Calculated properties

Calculations on a substitutional Li atom in diamond (carbon) (charge -1, spin 1, about Cs symmetry, nucleus: C with 3 C at 1.47 to 1.49 Å and 1 Li at 1.68 Å, 2.85 Å from the atom with the most spin) with PBEsol on HSE06 geometries yield an isotropic ¹³C hyperfine coupling a of 14.3 MHz, an axial ¹³C hyperfine coupling b (A∥ = a + 2b) of 10.0 MHz and a net spin on the atom (in its Voronoi cell) of 0.163 electrons.
With r²SCAN on HSE06 geometries, we obtain for a substitutional Mo impurity at the Si site in 4H-silicon carbide [#186] (4H polytype, charge +1, spin 1/2, on the quasi-cubic site of Si, about Cs symmetry, nucleus: C with 4 Si at 1.88 to 1.89 Å, 4.84 Å from the atom with the most spin, mean of 2 alike) (remark: in a test radical the isotropic part was over 25% off the all-electron value) an isotropic ¹³C hyperfine coupling a of 2.86 MHz and an axial ¹³C hyperfine coupling b (A∥ = a + 2b) of 0.53 MHz.
With DD-PBE0 on HSE06 geometries, we obtain for a substitutional C impurity at the O site complexed with a substitutional Mg impurity at the Zr site in baddeleyite (zirconia) (charge +1, spin 1/2, on the O site with 3 Zr at a mean 2.09 Å, about C1 symmetry, nucleus: C with 2 O at 1.36 to 1.40 Å, 1 Mg at 2.10 Å and 1 Zr at 2.36 Å, part of the defect and with the most spin) (remark: this charge is never the stable one) an isotropic ¹³C hyperfine coupling a of 68.0 MHz, an axial ¹³C hyperfine coupling b (A∥ = a + 2b) of 61.4 MHz and a net spin on the atom (in its Voronoi cell) of 0.530 electrons.
Calculations on a substitutional B impurity at the Al site complexed with a substitutional C impurity at the N site in wurtzite aluminum nitride (charge 0, spin 1/2, about C1 symmetry, nucleus: C with 1 B at 1.65 Å and 3 Al at 2.00 to 2.10 Å, part of the defect and with the most spin) with r²SCAN on HSE06 geometries (remark: in a test radical the isotropic part was over 25% off the all-electron value) yield an isotropic ¹³C hyperfine coupling a of 80.5 MHz and an axial ¹³C hyperfine coupling b (A∥ = a + 2b) of 56.4 MHz.
Calculations on a substitutional C impurity at the O site complexed with a substitutional La impurity at the Zr site in HZO (HfZrO₄) [#7] (polar orthorhombic phase, Hf and Zr in alternate (001) planes, charge 0, spin 1/2, on the O site with 1 Hf and 2 Zr at a mean 2.11 Å, about C1 symmetry, nucleus: C with 1 O at 1.44 Å, 1 Hf at 2.16 Å, 2 Zr at 2.18 to 2.88 Å and 1 La at 2.53 Å, part of the defect and with the most spin) with PBEsol on HSE06 geometries yield an isotropic ¹³C hyperfine coupling a of 48.5 MHz, an axial ¹³C hyperfine coupling b (A∥ = a + 2b) of 55.7 MHz and a net spin on the atom (in its Voronoi cell) of 0.621 electrons.
With r²SCAN on HSE06 geometries, we obtain for Ba on Hf's site next to C on O's site in monoclinic HfO2 [P21/c] (charge +1, spin 1/2, on the O site with 3 Hf at a mean 2.08 Å, about C1 symmetry, nucleus: C with 2 O at 1.40 to 1.42 Å and 2 Hf at 2.37 to 2.46 Å, part of the defect and with the most spin) (remark: this charge is never the stable one; in a test radical the isotropic part was over 25% off the all-electron value) an isotropic ¹³C hyperfine coupling a of 170 MHz and an axial ¹³C hyperfine coupling b (A∥ = a + 2b) of 71.2 MHz.
With DD-PBE0 on HSE06 geometries, we obtain for a substitutional C impurity at the N site complexed with a substitutional Mg impurity at the B site in boron nitride (BN) [#216] (charge -1, spin 1/2, about C3v symmetry, nucleus: C with 3 B at 1.54 Å and 1 Mg at 1.88 Å, part of the defect and with the most spin) an isotropic ¹³C hyperfine coupling a of 73.3 MHz, an axial ¹³C hyperfine coupling b (A∥ = a + 2b) of 70.9 MHz and a net spin on the atom (in its Voronoi cell) of 0.636 electrons.